Computed values

| crystal | space group | case | method | remark | result |
|---|---|---|---|---|---|
| Fe$_2$AlB$_2$ MAB phase | - | - | AM05 | doubtful: it includes the strain energy of another functional's geometry | ΔE$_f$ -0.48 eV atom⁻¹ |
| Nb3W3C5 | Cm | +0.8% uniaxial strain along [100] | PET-OMat-S (machine-learned potential) | - | atomic volume 11.9 Å³/atom |